Q: What does r2SCAN+rVV10 with HSE06 band edges give for Fm-3m SrSe(100) on I-42d AgAlSe2(101)?
A: The band offset VBM(film) − VBM(substrate) is 0.629 eV and the band offset CBM(film) − CBM(substrate) is 1.26 eV.

Q: What does r2SCAN+rVV10 with HSE06 band edges give for F-43m NbFeSb(110) grown on Fddd Sc2S3(001)?
A: The band offset VBM(film) − VBM(substrate) is 1.02 eV and the band offset CBM(film) − CBM(substrate) is 0.347 eV.

Task: estimate the r2SCAN+rVV10 with HSE06 band edges result for R-3m Sr3V2O8(01-12) on P42/nmc HfO2(001).
Answer: band offset VBM(film) − VBM(substrate) -0.209 eV and band offset CBM(film) − CBM(substrate) -1.28 eV

Q: What does r2SCAN+rVV10 with HSE06 band edges give for C2/c LuNbO4(010) grown on C2/c BiVO4(010)?
A: The band offset VBM(film) − VBM(substrate) is -0.901 eV and the band offset CBM(film) − CBM(substrate) is 1.16 eV.

Task: estimate the r2SCAN+rVV10 with HSE06 band edges result for P4/nmm LaOF(001) grown on I-42d CuPN2(101).
Answer: band offset VBM(film) − VBM(substrate) -0.434 eV and band offset CBM(film) − CBM(substrate) 2.67 eV

Task: estimate the r2SCAN+rVV10 with HSE06 band edges result for R-3m RbYS2(0001) grown on Fm-3m Cs2ZrCl6(111).
Answer: band offset VBM(film) − VBM(substrate) 3.41 eV and band offset CBM(film) − CBM(substrate) 1.71 eV

Task: estimate the r2SCAN+rVV10 with HSE06 band edges result for Fm-3m K2S(110) grown on P3221 SiO2(10-10).
Answer: band offset VBM(film) − VBM(substrate) 3.47 eV and band offset CBM(film) − CBM(substrate) -1.04 eV

Task: estimate the r2SCAN+rVV10 with HSE06 band edges result for Cm AlGa3N4(010) [wurtzite (11-20)] on P-4m2 InGaP2(100) [zincblende (110)].
Answer: band offset VBM(film) − VBM(substrate) -1.32 eV and band offset CBM(film) − CBM(substrate) 0.635 eV

Task: estimate the r2SCAN+rVV10 with HSE06 band edges result for Pm-3m BaZrO3(110) grown on Pnma LaInO3(001).
Answer: band offset VBM(film) − VBM(substrate) -0.440 eV and band offset CBM(film) − CBM(substrate) -0.111 eV

Task: estimate the r2SCAN+rVV10 with HSE06 band edges result for R-3m RbTbSe2(0001) on P63/mmc MnTe(0001), fit 2 (remark: 4f levels left out).
Answer: band offset VBM(film) − VBM(substrate) 0.717 eV and band offset CBM(film) − CBM(substrate) 2.19 eV

Task: estimate the r2SCAN+rVV10 with HSE06 band edges result for Pnma GeS(100) grown on P-4m2 AlInP2(100) [zincblende (110)].
Answer: band offset VBM(film) − VBM(substrate) 0.492 eV and band offset CBM(film) − CBM(substrate) -0.00586 eV

Q: What does r2SCAN+rVV10 with HSE06 band edges give for I41/a BaMoO4(001) on P-43m Cu3VS4(100), fit 2?
A: The band offset VBM(film) − VBM(substrate) is -2.89 eV and the band offset CBM(film) − CBM(substrate) is 0.635 eV.

Task: estimate the r2SCAN+rVV10 with HSE06 band edges result for P21/m ZrS3(001) grown on I41/a CaWO4(001).
Answer: band offset VBM(film) − VBM(substrate) 1.96 eV and band offset CBM(film) − CBM(substrate) -1.66 eV

Task: estimate the r2SCAN+rVV10 with HSE06 band edges result for Cmcm Sr3Sn2O7(100) grown on Pm-3m SrTiO3(110), coincidence cell 2.
Answer: band offset VBM(film) − VBM(substrate) -0.815 eV and band offset CBM(film) − CBM(substrate) -0.0203 eV

Task: estimate the r2SCAN+rVV10 with HSE06 band edges result for F-43m AlAs(110) grown on Cmc21 ZrGeTe4(010), coincidence cell 2.
Answer: band offset VBM(film) − VBM(substrate) -0.760 eV and band offset CBM(film) − CBM(substrate) 0.582 eV

Task: estimate the r2SCAN+rVV10 with HSE06 band edges result for P42/nmc ZrO2(001) on F-43m AlAs(100).
Answer: band offset VBM(film) − VBM(substrate) -3.81 eV and band offset CBM(film) − CBM(substrate) -0.101 eV